Simulation summary

We ran DFT-r2SCAN on LiSn2F9 [P-3c1] and found that its atomic volume is 12.9 A^3/atom.
We ran DFT-r2SCAN on the (312) LiTa3Os4 surface [P4/mmm] and found that its surface energy is 3.29 J/m2.
We ran DFT-r2SCAN on W2RuN [P-6m2] and found that its total magnetic moment per atom is 0.00 μB/atom.
We ran DFT-r2SCAN on ordered Mg0.25Zn1.75GeO4 [P2] and found that its atomic volume is 10.3 A^3/atom.
When MgCdFe15Ge7O32 [R3m] is calculated with r2SCAN+U, the atomic volume is 10.8 A^3/atom.
We ran DFT-r2SCAN on Rh2In3As [Fmm2] and found that its total magnetic moment per atom is 0.00 μB/atom.
When RbLiBa2Hg2Se2S2F2 [C2/m] is calculated with r2SCAN+rVV10, the total magnetic moment per atom is 0.00 μB/atom.
We ran DFT-r2SCAN on Bi2Zr5O13 [P-1] and found that its ΔHf is -3.07 eV per atom.
When HfPt5Be [P4/mmm] is calculated with DFT-r2SCAN, the incompressibility is 231 GPa.
When K2Nb6P3S6 [Pmc21] is calculated with DFT-r2SCAN, the G is 43 GPa and the Young's modulus is 109 GPa.
When the (100) surface of CdRh2S4 [Fd-3m] is calculated with DFT-r2SCAN, the surface energy is 0.96 J/m2.
When ordered Mg0.25Cd0.5Zn0.25Te [I-4] is calculated with DFT-r2SCAN, the G is 16 GPa and the Young's modulus is 43 GPa.